First-principles data

tricopper arsenide (space group Pm3̄m, cubic); r2SCAN; magnetic moment 0.00 μB per atom
SrSmAl4 (space group F-43m); r2SCAN (remark: 4f moments left out); magnetic moment 0.00 μB per atom
CuO₈W₂Yb (space group P2/c, monoclinic); HSE06; magnetic moment 0.00 μB per atom
ZrCuSiAs-type AsLaOZn; HSE06; magnetic moment 0.00 μB per atom